Calculated properties

Task: estimate the self-consistent phonons (a learned potential corrected by r2SCAN, on DFT's structure as the potential relaxed it when warm) result for GaAgSeS [Cc].
Answer: dynamical stabilization temperature (SCPH, r2SCAN-corrected potential) 0.0 K, lattice anharmonicity σ at 300 K (SCPH with an r²SCAN-corrected force field, zero-point effects omitted) 0.27, static frequency of the softest cell-doubling mode at 300 K (SCPH, r2SCAN-corrected potential) 27 cm⁻¹, lowest static optical phonon frequency at Γ (SCPH, r²SCAN-corrected potential, 300 K) 28 cm⁻¹, static frequency of the lowest zone-center optical phonon, if polar, at 300 K (SCPH, r2SCAN-corrected potential) 28 cm⁻¹ and static ω_min in the supercell (SCPH, r2SCAN-corrected ML potential, T = 300 K) 26 cm⁻¹

Task: estimate the DFT-r2SCAN result for the (110) surface plane of FeNb₂B₂ [P4/mbm].
Answer: surface energy per unit area 3.35 J/m^2

Q: What does DFT-r2SCAN give for In₃NiCa [Pnma]?
A: The cell volume per atom is 22.2 A^3/atom.

Q: What does vdW-DF-cx give for Tl6TeS2 [P31m]?
A: The mass per unit volume is 8.66 g/cm3 and the decomposition energy ΔEd (compound minus competing phases) is 9 meV per atom.

Q: What does r2SCAN+D4 give for Bi₄Te₃S₃ [R3m]?
A: The magnetic moment is 0.00 μB/atom.

Task: estimate the DFT-r2SCAN result for hcp Ti.
Answer: spin polarization of the current (negative for minority spin) 0.00 %, smallest principal plasma frequency 3.86 eV, largest principal plasma frequency 4.17 eV, ρ0λ 11.8 10⁻¹⁶ Ω m², ρ × λ (best axis) 10.2 10⁻¹⁶ Ω m² and resistivity scaling figure of merit ρ0 × λ (worst axis) 12.9 10⁻¹⁶ Ω m²

Q: What does r2SCAN+rVV10 give for the (112) surface plane of In₃CdCs [I4mm]?
A: The surface energy per unit area is 0.50 J/m^2.

Task: estimate the Boltzmann equation in r2SCAN+U result for CoP₂O₆ [C2/c].
Answer: relative contribution of phonon coherences to the lattice thermal conductivity at 300 K (BTE, r2SCAN+U) 31.22 % and r2SCAN+U BTE mode-averaged phonon linewidth normalized by frequency at 300 K 4.30 %

Q: What does DFT-r2SCAN give for the (0001) surface plane of Zn₂SrLi₂Ge₂ [R3̄m]?
A: The work function φ is 2.75 eV.

Task: estimate the AMSET without the carriers' screening of phonons (r2SCAN's bands fitted to HSE06's, with spin-orbit coupling) result for zinc blende InP.
Answer: Fröhlich scattering fraction for holes in the impurity-free crystal at 600 K 89 %, AMSET peak σS² along the most favorable axis divided by σS² along the least favorable axis at equal p-type doping and 600 K 1.0, doping-optimised p-type AMSET power factor along the most favourable axis at 600 K 40.8 μW/(cm K²), p-type conductivity at p = 10¹⁹ cm⁻³ and 600 K (AMSET) 60 S/cm and hole drift mobility μ computed using AMSET at a carrier density of 10¹⁹ cm⁻³ and 600 K 38 cm2/V·s

Task: estimate the DFT-r2SCAN result for ZrSnO4 [P2/c] (temperature: 300).
Answer: lattice thermal conductivity along the most conductive direction at 300 K (BTE, r2SCAN) 14.05 W/(m·K), isotope-pure κph at T = 300 K, averaged over directions (BTE, r2SCAN) 12.68 W/(m·K), four-phonon contribution to the total scattering rate of heat-carrying phonons at 300 K (BTE, r2SCAN) 2.6 %, phonon MFP at 50% of cumulative κL at 300 K from the Boltzmann transport equation with r2SCAN 48.5 nm, aa component of the lattice thermal conductivity tensor at 300 K (BTE with r2SCAN force constants) 13.84 W/(m·K) and κL along b at 300 K (r2SCAN, phonon BTE) 10.37 W/(m·K)

Task: estimate the DFT-r2SCAN result for the (112) surface plane of Ir₆TiHf [P4/mmm].
Answer: work function φ 4.93 eV